[PBEsol] As3 Sc2 Y1 [I4/mmm]: density of states within about 0.2 eV of the Fermi level = 0.131 states/eV per atom, shear modulus (Hill average) = 55.30 GPa, Young's modulus (Hill average) = 137.1 GPa, elastic constant C11 = 155.7 GPa, elastic constant C12 = 77.27 GPa, elastic constant C13 = 28.88 GPa
[HSE06] Al4CO4 [Cmc21]: calculated smallest direct gap = 5.332 eV, median energy of the optical transitions = 10.90 eV